{"compound": "theta-Al2O3", "system": "complex of Al-site Ga and an interstitial H atom, charge 0, spin 1/2, on the Al site with 4 O at a mean 1.77 Å, about C1 symmetry, nucleus: O with 3 Al at 1.77 to 1.88 Å, 2.22 Å from the atom with the most spin", "method": "r²SCAN on HSE06 geometries", "remark": "this charge is never the stable one; in a test radical the isotropic part was over 25% off the all-electron value", "isotropic hyperfine parameter a for ¹⁷O [MHz]": -40.7, "anisotropic ¹⁷O hyperfine coupling constant b (A∥ = a + 2b) [MHz]": -7.03}